| Crystal | Symmetry | Case | Theory | Remark | Result | expt. |
|---|---|---|---|---|---|---|
| Ba$_{2}$N (dibarium nitride) | R$\bar{3}$m | (11$\bar{2}$0) surface plane, 5.9 Å film | DFT (PBEsol) | - | surface energy 0.39 J m⁻² | - |
| zinc-blende GaP | F-43m | (110) surface, 13.5 Å film | DFT (PBE) | - | surface energy 0.74 J m⁻² | surface energy 1.9 J/m² (zinc-blende, (110) face) |
| AlGa$_{2}$InO$_{6}$ | Cm | - | DFT (PBE) | - | calculated widest gap in the density of states around E$_{F}$ 2.153 eV; calculated energy gap between occupied and unoccupied states 2.153 eV | - |
| ordered MnGa$_{0.5}$Al$_{0.5}$ | Pmmm | (110) surface plane, 10.9 Å film | DFT (r2SCAN) | doubtful: it includes the strain energy of another functional's geometry | surface energy 1.39 J m⁻² | - |
| Hf2Ge | - | (101) film, about 8 Å thick, with Li for the outermost Hf | DFT (PBEsol) | - | average nearest-neighbor distance ⟨d$_{NN}$⟩ 2.689 Å; thickness between the outermost atoms 6.717 Å; substituent–host nearest-neighbor distance in the film 2.651 Å | - |
| Si6C5Ge | P31m | neutral C vacancy (site 2 of 2), 36-atom cell | DFT (r2SCAN) | - | mean outward displacement of first-shell atoms from the defect site -0.100 Å; maximum displacement of a host atom from its unrelaxed position 0.194 Å | - |
| body-centered cubic thallium metal | - | (111) surface plane, 16.1 Å film | RPBE | - | vacuum work function 3.34 eV | Tl (β, Im-3m): work function 3.78 eV (polycrystal, 533 K, photoemission) |
| Ni3Sn-type lanthanum trialuminide | - | (0001) surface plane, 9.2 Å film | DFT (PBEsol) | doubtful | average DOS within approximately ±0.2 eV of the Fermi level 0.557 states/eV per atom | - |
| CuMgSn | F$\bar{4}$3m | Cd substitutional on Mg (Cd$_{\mathrm{Mg}}$), 1 in 8 | DFT (PBEsol) | - | average DOS within approximately ±0.4 eV of the Fermi level 0.317 states/eV per atom | - |
| WN (tungsten mononitride) | P6$_{3}$mc | - | DFT (r2SCAN) | - | average DOS within approximately ±0.4 eV of the Fermi level 0.629 states/eV per atom | - |
| Al5P3As2 | R3m | - | DFT (PBEsol) | - | bulk modulus B$_{0}$ 81 GPa | - |
| BaPd2SbBi | Pmm2 | - | DFT (PBE) | - | average DOS within approximately ±0.4 eV of the Fermi level 0.531 states/eV per atom | - |
| carobbiite (potassium fluoride) | - | (110) surface plane, 9.4 Å film | HSE06@PBE | - | conduction band minimum below the vacuum level 0.77 eV | - |
| Ga$_{2}$In$_{2}$Se$_{3}$Te | P3m1 | neutral Te self-interstitial (Te$_{\mathrm{i}}$), 32-atom cell, from the pure elements | PBE+D3 | doubtful: it includes the strain energy of another functional's geometry | energy of formation 2.13 eV | - |
| Al$_{2}$InP$_{3}$ | Cmc2$_{1}$ | (100) surface plane, 6.0 Å film | DFT (PBE) | - | ionization potential (IP) 5.83 eV | - |
| Ga3Al5As8 | P3m1 | Sn substituting for Ga (site 2 of 3), 1 in 9 | DFT (PBE) | doubtful | calculated widest gap in the density of states around E$_{F}$ 0.525 eV | - |
| rock salt titanium mononitride | Fm$\bar{3}$m | (001) surface plane, 10.5 Å film | DFT (PBE) | - | vacuum work function 2.71 eV | TiN (Fm-3m): work function 4.6 eV |
| Te5Se | C2 | (100) surface, 17.5 Å film | PW91 | - | calculated electronic band gap 0.34 eV | - |
| Si$_{2}$N$_{2}$O (disilicon dinitride oxide) | - | thin (110)-oriented layer, about 9 Å thick, with P for the outermost N | DFT-LDA | - | conduction band minimum below the vacuum level 4.07 eV | - |
| ordered Sn$_{0.75}$Ge$_{0.25}$Se | R3m | - | DFT (PBEsol) | - | mean atomic volume 25.6 Å3/atom | - |
| CoNiSi$_{2}$ | Pmc2$_{1}$ | - | DFT (PBE) | - | a 3.128 Å; b lattice parameter 5.829 Å; c lattice constant 5.246 Å; ρ$_{calc}$ 6.035 g/cm^3; average nearest-neighbor distance ⟨d$_{NN}$⟩ 2.279 Å; shortest interatomic contact 2.262 Å | - |
| tetragonal Bi$_{2}$Pd | - | As substitutional on Bi (As$_{\mathrm{Bi}}$), under -1.2% of biaxial strain in the (001) plane, 1 in 18 | PBE+D3(BJ) | - | average DOS within approximately ±0.4 eV of the Fermi level 0.390 states/eV per atom | - |
| wurtzite silicon carbide | - | (10$\bar{1}$0) surface plane, 10.7 Å film, hydrogen-capped | HSE06@PBE | - | calculated smallest direct gap 4.021 eV | bulk SiC (cubic, F-43m): smallest direct gap 6.0 eV (300 K) |
| LiSbO$_{3}$ (lithium antimonate) | R$\bar{3}$ | - | PBE+D3(BJ) | doubtful: it includes the strain energy of another functional's geometry | formation energy -1.74 eV/atom | - |